CdInAlS₄ (space group I4̄) (temperature: 300) was studied in HSE06, where its BTE-predicted c-direction phonon thermal conductivity κ_ph at room temperature in HSE06 equals 7.85 W m⁻¹ K⁻¹. TlTeI₃ (space group P1) was studied in Boltzmann equation in r2SCAN, where its average relative linewidth ⟨Γ/ω⟩ at room temperature from the r2SCAN phonon Boltzmann equation equals 20.83 %. Within Boltzmann equation in r2SCAN, Sr₃As₄ (space group Fdd2) is found to have a ratio of coherence conductivity κ_c to total lattice thermal conductivity κ_L at room temperature (BTE with the r2SCAN functional) of 9.11 %, a lattice thermal conductivity anisotropy ratio κ_max/κ_min at room temperature (BTE, r2SCAN) of 1.11, a lowest directional κ_L at room temperature (r2SCAN, phonon BTE) of 1.56 W m⁻¹ K⁻¹, an average relative linewidth ⟨Γ/ω⟩ at room temperature from the r2SCAN phonon Boltzmann equation of 1.78 % and a κ_l,avg (300 K, phonon BTE, r2SCAN) of 1.63 W m⁻¹ K⁻¹. Within r2SCAN, Mg₃Pd₄Au (space group Pmmm) is found to have an atomic volume of 15.8 Å³/atom. Y₇In₃N₂ (space group I4/mmm) was studied in PBEsol, where its K_0 equals 79 GPa. Ni4TiGeO8 (space group F-43m) was studied in r2SCAN+U, where its MFP above which phonons contribute half of κ_L at room temperature from the Boltzmann transport equation with r²SCAN+U equals 131.2 nm and its 4-phonon to total scattering rate ratio τ_4ph⁻¹/τ_tot⁻¹ for heat-carrying modes (phonon BTE, r2SCAN+U, 300 K) equals 3.4 %. TaMn₃Pd₁₂ (space group I4/mmm) was studied in r2SCAN, where its shear modulus μ equals 63 GPa and its modulus of elasticity in tension equals 167 GPa. Within r2SCAN, harmonic, ditantalum silicide (space group I4/mcm) (element: Ta) is found to have a single-axis r.m.s. atomic displacement √⟨u²⟩ of Ta at T = 298 K (r2SCAN meta-GGA) of 0.054 Å. Within HSE06, double perovskite Ba₂ScNbO₆ is found to have a calculated minimum direct band gap of 4.23 eV. Within PBEsol, the (0001) face of LuCo₃Be₂ (space group P6/mmm) is found to have an E_surf of 2.45 J/m^2. potassium tetraselenoantimonate (space group R3c) was studied in phonons at Γ and the response to a field (r2SCAN+rVV10), where its AMSET input static dielectric constant ε_0 equals 7.4 and its effective polar-optical-phonon (POP) energy equals 18 meV. Within r2SCAN+rVV10, Ag₂HgSe₂ (space group P2₁/c) is found to have a magnetic moment of 0.00 Bohr magnetons per atom. Within r2SCAN, Ag₂BeGeO₄ (space group I4̄) is found to have a mass per unit volume of 6.35 g/cm^3, an energy above the convex hull of competing phases of 20 meV/atom and a cohesive energy (E_coh) of 4.55 eV atom⁻¹. Pd4As3Se5 (space group R3) was studied in r2SCAN+rVV10, where its magnetic moment equals 0.00 Bohr magnetons per atom. Ba₂HfO₄ (space group I4/mmm) was studied in r2SCAN+rVV10, where its enthalpy of formation equals -3.49 eV atom⁻¹. SrAl₂SiO₃N₂ (space group P2₁2₁2₁) was studied in Boltzmann equation in r2SCAN, where its κ_l,avg (300 K, phonon BTE, r2SCAN) equals 2.81 W m⁻¹ K⁻¹, its lowest directional κ_L at room temperature (r2SCAN, phonon BTE) equals 2.21 W m⁻¹ K⁻¹, its lattice thermal conductivity anisotropy ratio κ_max/κ_min at room temperature (BTE, r2SCAN) equals 1.43, its average relative linewidth ⟨Γ/ω⟩ at room temperature from the r2SCAN phonon Boltzmann equation equals 1.82 % and its ratio of coherence conductivity κ_c to total lattice thermal conductivity κ_L at room temperature (BTE with the r2SCAN functional) equals 23.80 %.